maslovite (PtBiTe), point defect W(Bi), 12.5% W
functional: DFT (r2SCAN)
lattice constant a: 6.707 Å
avg. dopant–NN distance (4 neighbors): 2.537 Å
volume change per atom: -0.826 %

wurtzite BP
functional: DFT (PBE)
lattice constant a: 3.198 Å
unit cell dimension c: 5.303 Å

NiIrSi2 [Pmn21]
functional: DFT (r2SCAN)
lattice constant a: 3.449 Å
b: 5.230 Å
unit cell dimension c: 5.889 Å
ρ: 9.601 g/cc
average distance from each atom to its closest neighbor: 2.351 Å
minimum distance between any two atoms: 2.345 Å

AuCu2AsS4 [P-42m]
functional: DFT (PBE)
lattice constant a: 5.502 Å
unit cell dimension c: 5.334 Å

ordered In0.75Ga0.25Te [P-1]
functional: DFT (PBEsol)
lattice constant a: 4.298 Å
b: 7.432 Å
unit cell dimension c: 7.440 Å
ρ: 6.840 g/cc
average distance from each atom to its closest neighbor: 3.005 Å
minimum distance between any two atoms: 2.975 Å

Sn5Ge3Si2 [R3m]
functional: DFT (r2SCAN)
lattice constant a: 4.292 Å
unit cell dimension c: 53.00 Å

In2AlAs3 [I-4m2], point defect Te(As) (next to 2 Al and 2 In), 6.67% Te
functional: DFT (r2SCAN)
lattice constant a: 4.247 Å
unit cell dimension c: 18.07 Å
avg. dopant–NN distance (4 neighbors): 2.818 Å
volume change per atom: 2.660 %

WTiTeSe3, atomically thin sheet
functional: DFT (PBEsol)
remark: doubtful
lattice constant a: 3.385 Å

Pb3C2Ge [P3m1], point defect B(C) (site 2 of 2), 5.56% B
functional: DFT (PBE)
lattice constant a: 3.978 Å
unit cell dimension c: 10.34 Å
avg. dopant–NN distance (4 neighbors): 2.395 Å
volume change per atom: -0.166 %

HfTaB2 [P4/mmm]
functional: DFT (r2SCAN)
lattice constant a: 3.318 Å
unit cell dimension c: 4.690 Å

PtNiGeSi [P21/m]
functional: DFT (PBEsol)
lattice constant a: 5.308 Å
b: 3.543 Å
unit cell dimension c: 5.992 Å
ρ: 10.45 g/cc
average distance from each atom to its closest neighbor: 2.361 Å
lattice angle β of the conventional cell: 90.12 deg

ordered WS0.25Se1.75 [P3m1], vanadium atom occupying a W lattice site (site 3 of 4), 1 in 12
functional: PBE+D3(BJ)
lattice constant a: 3.268 Å
unit cell dimension c: 25.18 Å
avg. dopant–NN distance (6 neighbors): 2.428 Å
volume change per atom: -0.685 %

CuBiOTe [P4/nmm], point defect N(O), 25% N
functional: DFT (r2SCAN)
lattice constant a: 4.024 Å
unit cell dimension c: 9.956 Å
avg. dopant–NN distance (4 neighbors): 2.280 Å
volume change per atom: 2.968 %

CdZnTe2 [R3m], Al substituting for Cd, 25% Al
functional: DFT (r2SCAN)
lattice constant a: 4.453 Å
unit cell dimension c: 22.17 Å
avg. dopant–NN distance (4 neighbors): 2.712 Å
volume change per atom: -0.326 %

GaAl2BSb4 [P3m1], point defect Zn(Al) (site 1 of 2), 1 in 8
functional: DFT (PBEsol)
lattice constant a: 4.142 Å
unit cell dimension c: 13.98 Å
avg. dopant–NN distance (4 neighbors): 2.561 Å
volume change per atom: -0.893 %

GeSb2STe3 [R3m], Bi substituting for Sb (next to 6 Te), 1 in 8
functional: rev-vdW-DF2
lattice constant a: 4.198 Å
avg. dopant–NN distance (6 neighbors): 3.155 Å
volume change per atom: 0.549 %